DFT results

formula; case; functional; result
[Ru(C5H8NO2)(H2O)4]²⁺ dissolved in water; "octahedral, doublet, ligand bound by 1 amine N and 1 carboxyl O; ligand, in any protonation state: L-prolinate"; ωB97M-V/SMD//B3LYP-D4 with no outer waters; "WBI of the Ru–O bond to the ligand's carboxyl group 0.57; Ru–N(amino) WBI 0.49; lowest Ru–OH2 Wiberg bond index 0.26; maximum Ru–OH₂ Wiberg bond index 0.38"
aqueous [Ru(C4H5O4)(OH)(H2O)4]⁺; "octahedral, doublet, ligand bound by 1 carboxyl O, protonated at carboxyl O; ligand, in any protonation state: succinate"; ωB97M-V/SMD//B3LYP-D4 with no outer waters; "WBI of the Ru–O bond to the ligand's carboxyl group 0.40; Ru–hydroxido Wiberg BO 0.76; lowest Ru–OH2 Wiberg bond index 0.28; maximum Ru–OH₂ Wiberg bond index 0.39"